{"compound": "Sc2NbSi2", "space_group": "P4/mbm", "method": "r2SCAN", "states at the Fermi level [per eV per atom]": 0.35}
{"compound": "C9H10ClNO3S", "space_group": "P-1", "method": "r2SCAN+rVV10", "mean Bader basin volume (C) [Å³]": 9.9, "mean Bader basin volume (H) [Å³]": 5.8, "mean Bader basin volume (O) [Å³]": 17.3, "mean Bader basin volume (N) [Å³]": 13.1, "mean Bader basin volume (S) [Å³]": 5.8, "mean Bader basin volume (Cl) [Å³]": 28.7}
{"compound": "LaPdPtGa2", "space_group": "P4/nmm", "method": "r2SCAN", "absorption of a small sphere in water (400 to 700 nm) [μm²/μm³]": 25, "absorption of a small sphere in water (700 to 1350 nm) [μm²/μm³]": 5.6}
{"compound": "cubic GdLiPdSn", "space_group": "F-43m, no. 216", "method": "r2SCAN", "bulk modulus [GPa]": 87}
{"compound": "orthorhombic CuLa3Si2", "space_group": "Pnma, no. 62", "method": "r2SCAN", "volume [Å³/atom]": 26}
{"compound": "tetragonal BiCrIrO6", "space_group": "P4_2nm, no. 102", "method": "r2SCAN+U", "electrons per atom (filled shells, Ir 5d)": 6.5, "band centre from the Fermi level (filled shells, Ir 5d) [eV]": -4.06, "electrons per atom (filled shells, O 2p)": 4.9, "band centre from the Fermi level (filled shells, O 2p) [eV]": -4.47}
{"compound": "tetragonal MgPt6Sn", "space_group": "P4/mmm, no. 123", "method": "r2SCAN", "computed band gap [eV]": 0.0}
{"compound": "orthorhombic CoLaO4Sr", "space_group": "Cmcm, no. 63", "method": "r2SCAN+U", "shear modulus [GPa]": 95.6, "Young's modulus [GPa]": 240, "Poisson ratio": 0.25, "density [g/cm³]": 6.53, "hydrostatic bulk modulus [GPa]": 162, "universal anisotropy index": 0.19}
{"compound": "orthorhombic Ag2GeMgS4", "space_group": "Pmn2_1, no. 31", "method": "r2SCAN", "mean Bader charge (Ag) [e]": 0.44, "mean Bader charge (Mg) [e]": 1.68, "mean Bader charge (Ge) [e]": 1.45, "mean Bader charge (S) [e]": -1.00}
{"compound": "tetragonal Br7Cs2RbSn2", "space_group": "I4/mmm, no. 139", "method": "r2SCAN+rVV10", "electrons per atom (filled shells, Cs 5p)": 6.0, "band centre from the valence band top (filled shells, Cs 5p) [eV]": -9.12, "electrons per atom (filled shells, Rb 4p)": 6.0, "band centre from the valence band top (filled shells, Rb 4p) [eV]": -12.07, "electrons per atom (filled shells, Sn 5s)": 1.9, "band centre from the valence band top (filled shells, Sn 5s) [eV]": -6.11}
{"compound": "monoclinic Bi3Mn2O7", "space_group": "P2_1, no. 4", "method": "r2SCAN+U", "elastic constant (C46) [GPa]": 4.0}
{"compound": "Zn2NiIrO6", "space_group": "P21/c", "method": "r2SCAN+U", "sizes of spin moments (with spin-orbit coupling, Ni) [μB]": 1.64, "sizes of spin moments (with spin-orbit coupling, Ir) [μB]": 0.89}
{"compound": "monoclinic GeInPd2", "space_group": "P2_1/m, no. 11", "method": "r2SCAN", "plasma frequency [eV]": 6.09, "rms Fermi velocity [×10⁵ m/s]": 8.06, "resistivity times mean free path [×10⁻¹⁶ Ω m²]": 11.7, "lowest plasma frequency [eV]": 4.91, "highest plasma frequency [eV]": 7.42, "resistivity times mean free path along best axis [×10⁻¹⁶ Ω m²]": 8.08}
{"compound": "triclinic C26H26Cd2N4O10", "space_group": "P-1, no. 2", "method": "r2SCAN+rVV10", "volume [Å³/atom]": 10}
{"compound": "orthorhombic GePSc2", "space_group": "Cmcm, no. 63", "method": "r2SCAN", "nearest neighbours (Sc–P) [Å]": 2.53, "nearest neighbours (Ge–Ge) [Å]": 2.63}
{"compound": "PdSi", "space_group": "P4/nmm", "method": "r2SCAN", "states at the Fermi level [per eV per atom]": 0.23}